Formula & Symmetry & System & Functional & Remark & Result \\
\hline
CaF2-type CoSi$_{2}$ & - & -1% isotropic strain within the (001) plane & PBEsol+DMFT & - & largest local d moment surviving at long times in the paramagnet 0.064 μ_B; largest instantaneous d-shell magnetic moment 1.271 μ_B; effective mass enhancement 1.106 \\
Ti$_{4}$AuAg & P4/mmm & - & PBEsol+DMFT & - & largest local d moment surviving at long times in the paramagnet 0.108 μ_B; largest instantaneous d-shell magnetic moment 1.677 μ_B; effective mass enhancement 1.166 \\
FeIr$_{5}$ & Cmmm & - & PBEsol+DMFT & - & largest local d moment surviving at long times in the paramagnet 1.271 μ_B; largest instantaneous d-shell magnetic moment 2.208 μ_B; effective mass enhancement 1.586 \\
Pt$_{2}$NiAl & P4/mmm & - & PBEsol+DMFT & - & largest local d moment surviving at long times in the paramagnet 0.307 μ_B; largest instantaneous d-shell magnetic moment 1.035 μ_B; effective mass enhancement 1.678 \\
ordered Hf$_{0.5}$Ti$_{0.5}$Pd$_{2}$Al & P-6m2 & - & PBEsol+DMFT & - & largest local d moment surviving at long times in the paramagnet 0.288 μ_B; largest instantaneous d-shell magnetic moment 1.651 μ_B; effective mass enhancement 1.122 \\
NiCu3 & Pm-3m & - & PBEsol+DMFT & - & largest local d moment surviving at long times in the paramagnet 0.147 μ_B; largest instantaneous d-shell magnetic moment 0.953 μ_B; effective mass enhancement 1.295 \\
NbV2 & Fd-3m & - & PBEsol+DMFT & - & largest local d moment surviving at long times in the paramagnet 0.215 μ_B; largest instantaneous d-shell magnetic moment 1.893 μ_B; effective mass enhancement 1.204 \\
Ca$_{2}$ZrMnO$_{6}$ & Fm-3m & - & PBEsol+DMFT & not the ground state & largest local d moment surviving at long times in the paramagnet 2.911 μ_B; largest instantaneous d-shell magnetic moment 3.118 μ_B \\
Ru$_{5}$Co & P4/mmm & - & PBEsol+DMFT & - & largest local d moment surviving at long times in the paramagnet 0.464 μ_B; largest instantaneous d-shell magnetic moment 1.589 μ_B; effective mass enhancement 1.382 \\
Sb$_{2}$CrO$_{2}$Te$_{3}$ & I4/mmm & with the lattice vectors of Sb$_{2}$CrO$_{2}$Se$_{3}$ & PBEsol+DMFT & - & largest local d moment surviving at long times in the paramagnet 3.194 μ_B; largest instantaneous d-shell magnetic moment 3.451 μ_B \\
NaMnSe$_{2}$ & I-4m2 & - & PBEsol+DMFT & - & largest local d moment surviving at long times in the paramagnet 3.758 μ_B; largest instantaneous d-shell magnetic moment 3.925 μ_B \\
Heusler MnCo$_{2}$Si & - & under biaxial strain of +4.5% in the (110) plane, other dimensions fixed & PBEsol+DMFT & - & largest local d moment surviving at long times in the paramagnet 3.463 μ_B; largest instantaneous d-shell magnetic moment 3.635 μ_B \\
W$_{3}$VCN & Imm2 & +3% isotropic strain within the (010) plane & PBEsol+DMFT & - & largest local d moment surviving at long times in the paramagnet 0.192 μ_B; largest instantaneous d-shell magnetic moment 1.819 μ_B; effective mass enhancement 1.132 \\
MnPdO$_{4}$ & P-1 & - & PBEsol+DMFT & - & largest local d moment surviving at long times in the paramagnet 2.939 μ_B; largest instantaneous d-shell magnetic moment 3.141 μ_B \\
LaNiO$_{4}$ & P-1 & +2% [001] uniaxial strain, lateral dimensions fixed & PBEsol+DMFT & - & largest local d moment surviving at long times in the paramagnet 1.060 μ_B; largest instantaneous d-shell magnetic moment 1.364 μ_B \\
antifluorite Rh$_{2}$As & - & - & PBEsol+DMFT & - & largest local d moment surviving at long times in the paramagnet 0.026 μ_B; largest instantaneous d-shell magnetic moment 1.205 μ_B; effective mass enhancement 1.122 \\
Pd3NaAg2O6 & P2/m & - & PBEsol+DMFT & - & largest local d moment surviving at long times in the paramagnet 0.006 μ_B; largest instantaneous d-shell magnetic moment 0.864 μ_B; effective mass enhancement 1.020 \\
Cr$_{3}$CoSn$_{2}$ & P4mm & - & PBEsol+DMFT & - & largest local d moment surviving at long times in the paramagnet 3.174 μ_B; largest instantaneous d-shell magnetic moment 3.495 μ_B \\
Ta5Cu & Cmmm & - & PBEsol+DMFT & - & largest local d moment surviving at long times in the paramagnet 0.004 μ_B; largest instantaneous d-shell magnetic moment 0.493 μ_B; effective mass enhancement 1.001 \\
rutile VO2 & P42/mnm & at 10 GPa & PBEsol+DMFT & - & largest local d moment surviving at long times in the paramagnet 0.601 μ_B; largest instantaneous d-shell magnetic moment 1.569 μ_B; effective mass enhancement 1.913 \\
CoNi$_{5}$ & P4/mmm & uniaxial strain ∥ [110]: -0.8% & PBEsol+DMFT & - & largest local d moment surviving at long times in the paramagnet 1.146 μ_B; largest instantaneous d-shell magnetic moment 1.719 μ_B; effective mass enhancement 2.403 \\
LaZrCo2 & P4/mmm & - & PBEsol+DMFT & - & largest local d moment surviving at long times in the paramagnet 0.395 μ_B; largest instantaneous d-shell magnetic moment 1.479 μ_B; effective mass enhancement 1.558 \\
TaVGe & Fmmm & - & PBEsol+DMFT & - & largest local d moment surviving at long times in the paramagnet 0.355 μ_B; largest instantaneous d-shell magnetic moment 1.930 μ_B; effective mass enhancement 1.245 \\
Rh$_{3}$NiGa$_{2}$ & P-3m1 & under +1.5% shear between [0001] and [11-20] & PBEsol+DMFT & - & largest local d moment surviving at long times in the paramagnet 0.578 μ_B; largest instantaneous d-shell magnetic moment 1.190 μ_B; effective mass enhancement 1.826 \\